DFT results

crystal, symmetry, system, functional, remark, result
zinc-blende GaAs, F-43m, "Ga on As's site next to Zn on Ga's site, charge -1, atom: Ga with 3 Ga at 2.38 Å and 1 Zn at 3.07 Å, part of the defect", HSE06 ΔSCF on r2SCAN geometries, "such values missed their lab check, which had only other elements; one k-point can split like atoms by about 0.3 eV", core-level Ga 2p binding-energy shift (relative to the perfect crystal) -0.98 eV
amorphous In-Zn mixed oxide with a molar In-to-Zn ratio of 1:2, -, "O atom (bonded to 1 In and 3 Zn; to 4 Zn without the defect; 2.73 Å from the defect) at an O vacancy (charge +2; the missing O was bonded to 3 In and 1 Zn; nearest metals In at 2.2 Å, Zn at 2.2 Å, In at 2.5 Å, In at 2.5 Å and Zn at 3.2 Å)", LAK on r2SCAN geometries, such values missed their lab check; a learned potential made the glass; includes a lasting rearrangement of the glass, quadrupole coupling C_Q of ¹⁷O 2.54 MHz
Ruddlesden-Popper Sr4Hf3O10, -, "(001) film at -2% biaxial strain, space group P21/c", GGA-PBEsol, not checked against measurements; the Ruddlesden-Popper cell can't hold tilts that may lower it, "lowest zone-center optical phonon (34-atom cell, no LO-TO splitting) 37 cm-1; highest zone-center optical phonon (34-atom cell, no LO-TO splitting) 833 cm-1"
amorphous SiO2 with 4.1 F per nm², -, "etch step (*O)SiF3 + Cl(g) → *O• + SiClF3(g) (Cl• breaking the last Si-O back bond, from the Si side; once the site has reacted with 2 HF), at a site where one Si atom starts bonded to F at 1.56, F at 1.57, F at 1.57, O at 1.60 Å, 1.45 nm² cell", r2SCAN+rVV10, "one patch of a glass that a learned potential made; one site of one small amorphous model; the surface is metastable, as it has a lower form; without the halogen atom's spin-orbit coupling", zero-point correction to the transition-state energy (relative to the separated reactants) -0.03 eV; zero-point correction to the adsorption energy before reaction 0.01 eV; zero-point correction to the reaction energy (from the separated reactants to the separated products) -0.04 eV
amorphous InGaZnO_x (In/Ga/Zn molar ratio 5/1/6), -, "Zn atom (bonded to 4 O; 2.70 Å from the defect) at an O vacancy holding two H (charge 0; as two H on metals; the missing O was bonded to 1 In and 2 Zn; nearest metals Zn at 1.9 Å, In at 2.1 Å, Zn at 2.1 Å, Zn at 2.8 Å and Zn at 3.0 Å)", r²SCAN, not checked against measurements; a learned potential made the glass; includes a lasting rearrangement of the glass; with the core hole its sign may differ, initial-state Zn 1s binding-energy shift (relative to its element's mean in the defect-free film) 0.07 eV; initial-state Zn 1s binding-energy shift (relative to the same atom without the defect) 0.11 eV
MgO, -, "migration of the Pd interstitial, path: the lowest for long-range travel, charge +2", HSE, not checked against measurements, migration barrier 1.00 eV; migration volume (positive if pressure raises the barrier) -2.1 Å³; slope of the migration barrier with tensile biaxial strain in the (001) plane (minimum over orientations) -87 meV/%; slope of the migration barrier with tensile biaxial strain in the (001) plane (maximum over orientations) 87 meV/%; slope of the migration barrier with tensile strain under uniaxial stress along [110] (minimum over orientations) -62 meV/%; slope of the migration barrier with tensile strain under uniaxial stress along [110] (maximum over orientations) 45 meV/%
the reaction CH3CH2OH* → CH2CH2OH* + H* on Ru(0001) precovered with 2.9 tmm per nm², -, "1.02 nm² cell, tmm: trimethylenemethane", harmonic transition-state theory on r2SCAN+rVV10//rev-vdW-DF2, the same calculation in rev-vdW-DF2 missed its lab check on clean surfaces' barriers, "log10 of the forward rate constant in s⁻¹ (200 °C) 0.2; log10 of the forward rate constant in s⁻¹ (300 °C) 1.9; log10 of the forward rate constant in s⁻¹ (400 °C) 3.1; log10 of the backward rate constant in s⁻¹ (300 °C, per site at unit coverages) 4.7; log10 of the reaction probability per collision from the gas (300 °C, if the layer doesn't block it) -10.6"
cleavage of CH2N* into CH2* and N* on Al/Cu-terminated η2-CuAl(001) (setting with b shortest and a longest), -, -, harmonic transition-state theory on optB88-vdW//rev-vdW-DF2, the same calculation in rev-vdW-DF2 missed its lab check on barriers; a structure isn't fully relaxed; a lower minimum than the products' lies just after the saddle, "log10 of the backward rate constant in s⁻¹ (300 °C, per site at unit coverages) -2.7"
amorphous Ta2O5 bearing 4.7 OH groups per square nanometer, -, "surface O atom (bonded to Ta, and to Al of the adsorbate; 1.2 Å below the adsorbate-free surface's top heavy atom) beside the adsorbed product of the step O-H* + O-AlEt2* → (O)2AlEt* + C2H6 (earlier: AlEt3 monomer binds at O-H and loses Et as C2H6), adsorption density 0.79 nm⁻²", r2SCAN on r2SCAN+rVV10 geometries, "one small patch, and a learned potential made the glass; the surface is metastable, as it has a lower form; the product may have lower forms", "Bader charge of O (ground state) -1.29 e; Bader charge of O (with the core hole, counting its charge) -0.77 e"
VN, P-6m2, "dissolved Li, rich limits set by the pure elements or spontaneous vacancies, ignoring other compounds", RPBE on r2SCAN geometries, not checked against measurements; this route is in doubt, "equilibrium activation energy of diffusion as an interstitial, from its most stable site (V-rich) 4.14 eV; equilibrium activation energy of diffusion as an interstitial, from its most stable site (N-rich) 6.09 eV"
silicon nitride wet-etch step in which aqueous F⁻ with NH4⁺ breaks the Si-N bond of the model cluster Si(OH)2F-NHSiH3, -, "3 more waters included explicitly, 1 mol dm⁻³ etchant with its components already associated, proceeds associatively", r2SCAN-D4/SMD//B3LYP-D4, this method missed its lab check, Gibbs energy of the product complex relative to the separated reactants (25 °C) -31.3 kJ/mol
amorphous In-Ga-Zn oxide (In:Ga:Zn = 2:1:2), -, "Zn atom (bonded to 4 O at 1.93 to 2.04 Å), defect-free, quenched sample 6", HSE06 on r2SCAN geometries, such values missed their lab check; a learned potential made the glass, quadrupole coupling C_Q of ⁶⁷Zn 21.5 MHz
"hydroxylated monoclinic HfO2(-111) surface (2.3 terminal OH/nm², 2.3 bridging OH/nm²)", -, "C atom (bonded to 3 H and Zn) of intact adsorbed ZnMe2, adsorption density 0.76 nm⁻²", HSE06 ΔSCF on r2SCAN+rVV10 geometries, not checked against measurements, core-level C 1s binding-energy shift (relative to C bonded to 3 H and Zn in gaseous ZnMe2) -1.12 eV
one additional S atom incorporated in an amorphous TiSi matrix, -, "in one cell, at the highest saddle of the easiest endless path, with nearby atoms Ti 2.26, Si 2.29, Ti 2.33, Ti 2.39, Ti 2.51, Ti 2.83 Å away, without zero-point energy", PBEsol on rescaled r2SCAN geometries, not checked against measurements; for H in metallic glasses such barriers are mostly above the measured ones; a learned potential made the glass, "activation energy of permeation (per atom, from triplet S2 gas) 0.15 eV"
the aqueous cleavage of the Si-Si bond of Si(OSiH3)2(SiH3)-SiH3 (a cluster model of silicon under its native oxide) by F⁻, -, "3 further explicit waters, etchant at 1 mol/L, associative path", LC-ωPBE-D3(BJ)/SMD//B3LYP-D4, "this method missed its lab check; B3LYP-D4 and ωB97M-V disagree, so the saddle may be misplaced", "Gibbs energy barrier at 25 °C (largest rise from the reactants or any minimum reached first) 83.3 kJ/mol; log10 of the Eyring rate per bond in s⁻¹ (25 °C, 1 mol/L of etchant) -1.8"
CHCCCHCO(a) → CHCCCHC(a) + O(a) on the Ir(100) facet, -, -, r2SCAN+rVV10//rev-vdW-DF2, the same calculation in rev-vdW-DF2 missed its lab check, activation barrier from the adsorbed reactant 0.95 eV